{"formula": "LaCo2B2", "sg": "I4/mmm, no. 139", "case": "(100)-oriented surface, 3.6 Å film", "xc": "DFT (PBE)", "vacuum work function [eV]": 3.31}
{"formula": "ordered Sc0.75In0.25N", "sg": "Cmmm, no. 65", "xc": "SevenNet-l3i5 (machine-learned potential)", "B_0 [GPa]": 182}
{"formula": "HfZrSi2O8", "sg": "I-4m2", "case": "neutral Si vacancy (site 1 of 2), 36-atom cell", "xc": "DFT (PBEsol)", "average outward displacement of the defect's nearest neighbors [Å]": 0.044, "maximum host-atom displacement [Å]": 0.072}
{"formula": "YBr3", "sg": "C2/m, no. 12", "case": "2D sheet, 2 layers", "xc": "HSE06@PBE", "ionisation energy [eV]": 8.23}
{"formula": "InGaZnO4", "sg": "R3m", "case": "Hg substituting for Ga, 1 in 4", "xc": "RPBE", "remark": "doubtful: a missing or small moment may come from starting with too little spin, or none", "cell spin magnetic moment [μB]": 0.000, "maximum local spin moment [μB]": 0.000}
{"formula": "HfMo2S6", "case": "2D sheet", "xc": "DFT (PBEsol)", "density of states N(E) averaged over approximately E_F ± 0.4 eV [states/eV per atom]": 0.448, "max. Γ phonon freq. (computed cell) [cm-1]": 400.3}
{"formula": "TiMoGe2", "sg": "P-6m2, no. 187", "case": "(010)-oriented surface, 7.6 Å film", "xc": "DFT (r2SCAN)", "vacuum work function [eV]": 4.06}
{"formula": "VTaO4", "sg": "I-4m2, no. 119", "xc": "DFT (PBEsol)", "density of states N(E) averaged over approximately E_F ± 0.2 eV [states/eV per atom]": 0.490, "spin polarization around the Fermi energy [%]": 90.63, "maximum local spin moment [μB]": 1.765}